α-quartz SiO2 [P3221], Mg on Si's site next to interstitial H, net spin 0 μB at charge +1 and 1 μB at charge 0, in a metastable form at charge 0
functional: HISS
remark: it has rearranged away from the named sites; a lower electronic state was found; one vibration describes it poorly; such values missed their lab check
S (q = +1, from the q = 0 geometry): 69
ħΩ (charge +1, +1/0 configuration coordinate): 53 meV
S (q = 0, from the q = +1 geometry): 350
ħΩ (charge 0, +1/0 configuration coordinate): 15 meV